DFT results

Crystal & Symmetry & Case & experiment & Method & Remark & Result \\
\hline
IrPd3As8(0001) & R-3 & 6.9 Å thick film & - & r2SCAN+SOC & - & N(E) within ~0.2 eV of EF 0.462 states/eV per atom \\
CaBe2Ge2-type SrPd2Sb2(1 0 0) & - & 6.9 Å thick film & - & HSEsol & - & N(E) within ~0.2 eV of EF 0.508 states/eV per atom \\
MgNi2Sb & Fm-3m & (110) surface, 8.6 Å film & - & DFT-LDA & doubtful & N(E) within ~0.2 eV of EF 0.514 states/eV per atom \\
Ca2Zn3Ge(1 1 0) & Pmc21 & 3.8 Å thick film & - & HSE06 hybrid DFT & - & N(E) within ~0.2 eV of EF 0.733 states/eV per atom \\
Sc2HfGa & - & (110) film, about 9 Å thick (on the ordered crystal's own axes), with Pb for the outermost Ga & - & vdW-DF3-opt2 & - & N(E) within ~0.2 eV of EF 1.091 states/eV per atom \\
CaSn2 & R-3m & - & - & DFT-LDA & - & N(E) within ~0.2 eV of EF 0.203 states/eV per atom; mean Fermi velocity ⟨vF⟩ 4.782 10⁵ m/s \\
TiAgIn & P63/mmc & - & - & r2SCAN+D3(BJ) & - & N(E) within ~0.2 eV of EF 0.880 states/eV per atom \\
Mg2PdSn2(0 0 1) & I41/amd & 19.6 Å thick film & - & HSE06 hybrid DFT & - & N(E) within ~0.2 eV of EF 0.280 states/eV per atom \\
VNi5 & - & (110) thin film, film thickness ~9 Å, {311}-oriented with respect to the parent cubic axes, Pd in place of the outermost Ni & - & HSE06 hybrid DFT & - & N(E) within ~0.2 eV of EF 0.453 states/eV per atom \\
DyCuOSe(1 0 0) & P4/nmm & 3.8 Å thick film & - & DFT (PBEsol) & not the ground state & N(E) within ~0.2 eV of EF 1.699 states/eV per atom; DOS spin polarization near EF -95.07 %; highest spin magnetic moment among all atomic sites 4.678 Bohr magnetons \\
ScAu2Si(0 0 1) & Cmcm & 13.9 Å thick film & - & BEEF-vdW & - & N(E) within ~0.2 eV of EF 0.488 states/eV per atom \\
La2Rh2In(1 0 0) & P4/mbm & 7.6 Å thick film & - & MS-B86bl & - & N(E) within ~0.2 eV of EF 0.431 states/eV per atom \\
NiHfAs2 & - & (100) thin film, about 10 Å thick, orientation given in the ordered crystal's axes, with bismuth in place of the outermost arsenic & - & DFT-LDA & - & N(E) within ~0.2 eV of EF 0.656 states/eV per atom \\
Nb5Sn & Cmmm & (100) surface, 9.2 Å film & - & HSE06 hybrid DFT & - & N(E) within ~0.2 eV of EF 0.677 states/eV per atom \\
NiAu4Zn3 & P4/mmm & - & - & HSE06 hybrid DFT & - & N(E) within ~0.2 eV of EF 0.292 states/eV per atom \\
Ti3Mo2 & R-3m & (0001) surface, 18.3 Å film & - & WC & - & N(E) within ~0.2 eV of EF 1.252 states/eV per atom \\
BaAg4Zn4 & I4/m & - & - & SG4 & - & N(E) within ~0.2 eV of EF 0.376 states/eV per atom \\
TiV6Mo5(0 1 0) & Cmmm & 19.4 Å thick film & - & r2SCAN+SOC & - & N(E) within ~0.2 eV of EF 1.050 states/eV per atom \\
ZrTe2(0 1 0) & C2/m & 7.7 Å thick film & - & optB88-vdW & - & N(E) within ~0.2 eV of EF 0.617 states/eV per atom \\
FeRhNi2(1 0 0) & I4/mmm & 8.9 Å thick film & - & HSE06 hybrid DFT & - & N(E) within ~0.2 eV of EF 0.307 states/eV per atom; DOS spin polarization near EF -26.12 %; highest spin magnetic moment among all atomic sites 3.463 Bohr magnetons \\
Ta5NbMo6(0 0 1) & Immm & 20.3 Å thick film & - & HSE06 hybrid DFT & - & N(E) within ~0.2 eV of EF 0.595 states/eV per atom \\
BaSrPt & P3m1 & (11-20) surface, 11.0 Å film & - & DFT (PBEsol) & - & N(E) within ~0.2 eV of EF 0.459 states/eV per atom \\
La3Y2Au3 & - & (001) thin film, about 11 Å thick, orientation given in the ordered crystal's axes, with gadolinium in place of the outermost yttrium & - & DFT (PBEsol) & - & N(E) within ~0.2 eV of EF 3.104 states/eV per atom; DOS spin polarization near EF -49.15 %; highest spin magnetic moment among all atomic sites 6.983 Bohr magnetons \\
Fe & P6/mmm & - & Fe (fcc, Fm-3m): ordered moment 0.7 μB (for Fe, metastable fcc phase) & SCAN+rVV10 & - & N(E) within ~0.2 eV of EF 1.130 states/eV per atom; mean Fermi velocity ⟨vF⟩ 2.474 10⁵ m/s; highest spin magnetic moment among all atomic sites 2.647 Bohr magnetons \\
CaRhBi2 & P4/nmm & - & - & DFT (PBEsol) & - & N(E) within ~0.2 eV of EF 0.681 states/eV per atom \\
MnFe7(1 0 0) & Cmmm & 6.9 Å thick film & - & HSE12s & - & N(E) within ~0.2 eV of EF 0.264 states/eV per atom; DOS spin polarization near EF -10.26 %; highest spin magnetic moment among all atomic sites 4.241 Bohr magnetons \\
MnFeCoPd & P4mm & (110) surface, 3.8 Å film & - & HSE06 hybrid DFT & - & N(E) within ~0.2 eV of EF 0.252 states/eV per atom; DOS spin polarization near EF 0.06 %; highest spin magnetic moment among all atomic sites 4.187 Bohr magnetons \\
LaPd5Ag2 & I4/mmm & - & - & HSE06 hybrid DFT & - & N(E) within ~0.2 eV of EF 0.189 states/eV per atom \\
Mg4Zn3(0001) & P63/m & 4.6 Å thick film & - & r2SCAN+D3(BJ)-ATM & doubtful: the k-mesh, or the interpolation on it, may be too coarse & N(E) within ~0.2 eV of EF 0.250 states/eV per atom \\
TaV5W4 & P4/mmm & - & - & EV93 & - & N(E) within ~0.2 eV of EF 1.026 states/eV per atom \\
Pt3AuZn2(1 1 0) & P4/mmm & 4.0 Å thick film & - & r2SCAN meta-GGA & - & N(E) within ~0.2 eV of EF 0.472 states/eV per atom \\
NbNi(1 1 0) & P4/mmm & 5.7 Å thick film & - & DFT (PBEsol) & - & N(E) within ~0.2 eV of EF 0.992 states/eV per atom \\